First-principles data

| Compound | Symmetry | System | Method | Remark | Result |
|---|---|---|---|---|---|
| InSb | F-43m | Sn on In's site at the intrinsic stacking fault on (111), charge +1 | PBEsol on rescaled r2SCAN geometries (VASP) | not checked against measurements; uncertain by about 0.005 eV from the potential step across the fault | dopant segregation energy at the site closest to the fault plane, taken from the side of the polar fault with the lower dopant energy, negative values meaning segregation is favored -0.003 eV |
| gas-phase electron-impact dissociative ionization e + NbH2 → NbH⁺ + H + 2e | - | - | B2GP-PLYP-D3(BJ)//ωB97X-D3(BJ) | not checked against measurements | reaction threshold energy from thermochemistry at 0 K 9.63 eV |